Simulation summary

According to r2SCAN, a SrLi2GeS4(001) slab in I-42m, tetragonal has an E_surf of 0.58 J/m^2.

At the r2SCAN, harmonic level, Ni2Ga3 in P-3m1 (element: Ni) shows a frequency of the lowest-lying optic mode at the Brillouin-zone centre (r²SCAN, imaginary taken as negative) of 132 1/cm, a max. phonon frequency at q = 0 (r2SCAN, without NAC) of 275 1/cm, a r2SCAN minimum phonon frequency ω_min over cell-doubling modes (< 0 if imaginary) of 79 1/cm, a largest imaginary phonon frequency (r2SCAN, given as negative, 0 if none) of 0 1/cm, a maximum phonon frequency (r2SCAN) of 286 1/cm and a mode-averaged phonon frequency ω_avg from the r2SCAN meta-GGA of 177 1/cm.

According to r2SCAN, a WErB4(10-12) slab in P6/mmm, hexagonal has an E_surf of 1.92 J/m^2.

According to Boltzmann equation in r2SCAN, MoCsF4 in P21/c, monoclinic (temperature: 300) (remark: without scattering by spins) has an average κL at 300 K (BTE, r2SCAN) of 0.64 W/(m·K), a κ_lat along the lowest-conductivity axis (T = 300 K, BTE, r²SCAN) of 0.48 W/(m·K) and a r2SCAN Boltzmann-transport lattice thermal conductivity anisotropy (highest/lowest direction) at 300 K of 1.55.

According to r2SCAN, InLiSeS in P3m1, trigonal has a density ρ of 4.38 g/cm³, an energy relative to competing phases of 77 meV/atom and an atomization energy per atom of 3.38 eV atom⁻¹.

According to r2SCAN, ThZr2Pd in Cmcm has a bulk modulus of 90 GPa.

At the r2SCAN+rVV10 level, senarmontite (Sb2O3) shows an E_f of -1.45 eV atom⁻¹. Measurements on Sb2O3 (Fd-3m) find a formation enthalpy of -721 kJ/mol (β, cubic).

At the r2SCAN level, V4CaO11 in Cmcm, orthorhombic shows a mean atomic volume of 14.5 Å3/atom.

According to r2SCAN, SnMgAg2Te4 in I-4, tetragonal has a mean atomic volume of 33.6 Å3/atom.

At the r2SCAN level, SrB2O4 in Pbca, orthorhombic shows a G-modulus of 40 GPa and a modulus of elasticity in tension of 102 GPa.

At the PBEsol level, Nb2Ge in I4/mmm shows a net spin moment of 0.00 Bohr magnetons per atom.

At the r2SCAN+rVV10 level, a Sn17Te7S24Cl20(001) slab in P1, triclinic shows an E_surf of 0.09 J/m^2.

At the r2SCAN level, SnInTa4B4 in P-6m2, hexagonal shows an E_f of -0.49 eV atom⁻¹.

At the Boltzmann equation in PET-MAD, on a structure that the potential relaxed and DFT didn't level, LaAg2TlO4 in P-3m1, trigonal (temperature: 300, grain: 50) shows a mean LTC in 50 nm grains at 300 K from Boltzmann transport calculations using a machine-learned force field of 2.03 W/(m·K).

At the hybrid HSE06, quasi-harmonic to first order level, PtGeO4 in P2/m, monoclinic shows an orientationally averaged CLTE at T = 300 K calculated with HSE06 of 3.3 ppm/K, an average linear CTE (300–1000 K, HSE06) of 4.8 ppm/K, an average Grüneisen parameter at 300 K (HSE06) of 0.94 and a HSE06 thermal pressure coefficient at 300 K of 2.65 MPa/K.

According to r2SCAN, a Ta2AgKSi4O14(010) slab in Pc, monoclinic has an IP of 6.63 eV.

According to HSE06 with spin-orbit coupling where it matters, at 300 K, HfCaS3 in Pnma, orthorhombic (carriers: holes) has a HSE06 hole DOS mass of 0.51 m₀.

At the r2SCANh level, BaTi2SnO6 in R3m shows an E_f of -2.93 eV atom⁻¹.

At the Boltzmann equation in r2SCAN level, Mg3N2 in P63/mmc, hexagonal (temperature: 300) shows a κl,avg at T = 300 K (r²SCAN) of 11.7 W/(m·K), a κ_lat along the lowest-conductivity axis (T = 300 K, BTE, r²SCAN) of 10.09 W/(m·K), a r2SCAN Boltzmann-transport lattice thermal conductivity anisotropy (highest/lowest direction) at 300 K of 1.49, a ⟨Γ/ω⟩ (phonon BTE, r2SCAN, 300 K) of 2.45 % and a fraction of the phonon thermal conductivity carried by interband tunneling at 300 K (r2SCAN BTE) of 4.09 %.

At the Boltzmann equation in r2SCAN+rVV10 level, GaInAg2Te4 in I-4, tetragonal (temperature: 300) shows an average κL at 300 K (BTE, r2SCAN) of 1.47 W/(m·K), a κ_lat along the lowest-conductivity axis (T = 300 K, BTE, r²SCAN) of 1.46 W/(m·K), a r2SCAN Boltzmann-transport lattice thermal conductivity anisotropy (highest/lowest direction) at 300 K of 1.01, a ⟨Γ/ω⟩ (phonon BTE, r2SCAN, 300 K) of 4.28 % and a fraction of the phonon thermal conductivity carried by interband tunneling at 300 K (r2SCAN BTE) of 5.59 %.

According to Boltzmann equation in r2SCAN, with Pt's mass set to 75, PtCaO3 in Cmcm, orthorhombic (temperature: 300, mass of: Pt, mass: 75.0) has a relative coherence contribution to the lattice thermal conductivity at 300 K (BTE, r2SCAN, one element's mass changed) of 1.01 %, a Γ_4ph/Γ_total of heat-carrying phonons at 300 K (r2SCAN, BTE, mass of one element changed) of 5.8 %, a phonon mean free path at 50% cumulative lattice thermal conductivity at 300 K (BTE, r2SCAN, one element's mass changed) of 30.7 nm, a κL along a at 300 K (BTE, r2SCAN, one element's mass modified) of 44.70 W/(m·K), a r2SCAN lattice thermal conductivity κ_lat in the b direction at 300 K from the Boltzmann transport equation with one element's mass altered of 13.62 W/(m·K) and a c-axis lattice thermal conductivity at 300 K from the Boltzmann transport equation in r2SCAN with the atomic mass of one element altered of 20.93 W/(m·K).

At the r2SCAN level, a Fr2Mg2S3O12(111) slab in P213, cubic shows an E_surf of 0.47 J/m^2.

At the r2SCAN, harmonic level, Zr7Sr2O16 in P-1, triclinic shows a frequency of the lowest-lying optic mode at the Brillouin-zone centre (r²SCAN, imaginary taken as negative) of 70 1/cm, a max. phonon frequency at q = 0 (r2SCAN, without NAC) of 745 1/cm, a r2SCAN minimum phonon frequency ω_min over cell-doubling modes (< 0 if imaginary) of -29 1/cm, a largest imaginary phonon frequency (r2SCAN, given as negative, 0 if none) of -29 1/cm and a maximum phonon frequency (r2SCAN) of 757 1/cm.

According to r2SCAN, Cr2BiGdO6 in Pmc21, orthorhombic (remark: the magnetic order is undecided) has a net spin moment of 0.00 Bohr magnetons per atom.

At the r2SCAN level, InTiHf2B4 in P-6m2, hexagonal shows a phonon-limited resistivity at 300 K along the most conductive direction (r2SCAN) of 15.59 μΩ cm, a ratio of the largest to the smallest principal resistivity calculated with r2SCAN of 3.34, an electrical resistivity due to phonon scattering at 77 K, calculated with Ziman's formula and the r2SCAN functional of 2.65 μΩ cm, a temperature coefficient of the phonon-limited resistivity at 300 K in r2SCAN of 0.405 % per K, a Drude relaxation time at 300 K (r2SCAN) of 19.0 fs and a r2SCAN plasma frequency of 3.56 eV.

According to harmonic phonons (r2SCAN, with PBEsol+U's Born charges), Ni10Si3O16 in R-3m, rhombohedral has a frequency of the lowest-lying optic mode at the Brillouin-zone centre (r²SCAN, imaginary taken as negative) of 136 1/cm, a max. phonon frequency at q = 0 (r2SCAN, without NAC) of 869 1/cm, a r2SCAN minimum phonon frequency ω_min over cell-doubling modes (< 0 if imaginary) of 72 1/cm, a largest imaginary phonon frequency (r2SCAN, given as negative, 0 if none) of 0 1/cm, a maximum phonon frequency (r2SCAN) of 929 1/cm and a mode-averaged phonon frequency ω_avg from the r2SCAN meta-GGA of 405 1/cm.

According to r2SCAN, Hg2TeF5 in Cm (wavelength: 633, thickness: 10) has a lowest plasma energy ħω_p over all polarisations of 0.01 eV, a principal plasma energy ratio ħω_p,mid/ħω_p,max of 0.29, an energy width ΔE of the transparent range above the lowest plasmon resonance of 3.24 eV, a reflectance at 633 nm of 30 %, a LSPR quality factor −ε′/ε″ (λ = 633 nm) of 0.00 and a L* of 57.

According to PBEsol, Cs2GeO3 in P63, hexagonal has a density ρ of 4.27 g/cm³ and an energy relative to competing phases of 19 meV/atom.

According to r2SCAN, V3Ta3C in Fd-3m, cubic has a bulk modulus of 229 GPa.

According to r2SCAN, Ga7Ti2V7O32 in P1 has a bulk modulus of 169 GPa.

According to r2SCAN, GdSiBO5 in P31, trigonal (remark: without scattering by spins) has a r2SCAN phonon thermal conductivity in the a direction at 300 K from Boltzmann transport theory of 3.13 W/(m·K), a phonon thermal conductivity along b at 300 K from r²SCAN Boltzmann transport calculations of 3.13 W/(m·K), a lattice thermal conductivity along the c axis at 300 K (BTE, r2SCAN) of 5.12 W/(m·K), a mean κ_lat at 300 K with no phonon–isotope scattering (r2SCAN phonon BTE) of 3.82 W/(m·K) and a phonon thermal conductivity κph in the direction where it is highest, from the Boltzmann equation with r2SCAN at 300 K of 5.12 W/(m·K).

At the a learned potential, on a structure that the potential relaxed and DFT didn't level, CoReTb in Pnma, orthorhombic shows a mean atomic volume of the structure optimised with a machine-learned potential and not with DFT of 17.56 Å3/atom, a MLFF formation energy E_form of the MLFF-optimised structure without DFT re-optimisation of 0.012 eV atom⁻¹ and a ΔE_MLIP vs. competing phases (MLIP-relaxed, not DFT-relaxed) of 192 meV/atom.